ordered PtS₀.₅Se₀.₅ (space group P-4m2) | mBJ | calculated VBM–CBM gap: 0.60 eV
Au3Pd2In (space group P-6m2), on the lattice of Au3Ag2In | HSEsol | calculated VBM–CBM gap: 0.00 eV